Calculations on tetragonal PdCuZnAl (space group P4mm) with PBEsol yield a DOS near E_F (about ±0.2 eV) of 0.283 states/eV per atom, an average v_F of 9.775 10⁵ m/s, a G_H of 45.23 GPa, an aggregate Young's modulus Y (VRH) of 123.2 GPa, a C11 of 166.3 GPa and a C12 of 140.2 GPa.
Calculations on NbRu5Al4 (space group P4/mmm) with PBEsol yield a DOS near E_F (about ±0.2 eV) of 0.610 states/eV per atom, a G_H of 112.9 GPa, an aggregate Young's modulus Y (VRH) of 289.8 GPa, a C11 of 360.1 GPa, a C12 of 151.6 GPa and a C13 of 155.2 GPa.